Computed values

| Crystal | Space group | Method | Result |
|---|---|---|---|
| Hg₃BeS₄ | I4̄2m | r2SCAN | E(VB) − E(VB−1) 0.00 eV |
| YS₂ | P2₁/c | r2SCAN | shortest S–S distance 2.14 Å; NN Y–S separation 2.77 Å |